Simulation summary

formula  space group  system  theory  remark  result
Ca₂Ni₃O₈  C2/m  -  r2SCAN  -  magnetic moment per atom 0.00 μB/atom
luzonite-type In₀.₇₅Ga₀.₂₅As(331) surface  P4̄3m  -  r2SCAN  -  surface formation energy 0.75 J m-2
ordered ZnSe₀.₂S₀.₈  I4̄  -  r2SCAN  -  ρ_calc 4.40 g/cc; cohesive energy of the solid 3.12 eV/atom
ErAgSe₂  P2₁2₁2₁  -  HSE06  4f levels left out  computed minimum direct energy gap 1.96 eV
LiAg3Pt2O6  C2/m  neutral O vacancy  HSE06  -  net moment change per monovacancy (ΔM_vac) 0.00 μB
TiNb5C6  C2/m  -  LDA  -  computed band gap 0.00 eV
bismuth ruthenate pyrochlore(331) surface  -  -  r2SCAN  perhaps lowered by a distortion  surface formation energy 1.03 J m-2
TbRhPb  P-62m  -  r2SCAN  -  mean atomic volume 21.8 Å³/atom
Cu₄Be  I4/mmm  -  r2SCAN  -  mean atomic volume 10.7 Å³/atom
ScTaN₂(101̄0) surface  P6₃/mmc  -  r2SCAN  -  molecular H₂O adsorption energy (DFT, r2SCAN) -0.75 eV
PtAg₂Se(010) surface  Cmcm  -  RPBE  -  DFT-RPBE CO adsorption energy -0.04 eV; DFT-RPBE COOH adsorption energy 0.31 eV; RPBE adsorption energy difference (CO minus COOH) -0.35 eV
AgCuIn₂Te₄(110) surface  I4̄  -  r2SCAN+rVV10  -  surface formation energy 0.43 J m-2
BaSc₂S₄  Pnma  -  evGW0  -  computed band gap 3.04 eV
CuZn₁₈W₁₇N₃₆  P3m1  -  r2SCAN  -  bulk elastic modulus 273 GPa
Ba₃MnNb₂O₉ (barium manganese niobate)  P3̄m1  -  HSE06  -  computed minimum direct energy gap 2.98 eV
Mo₃₁PO₄₈  R3  -  r2SCAN+U  -  magnetic moment per atom 0.04 μB/atom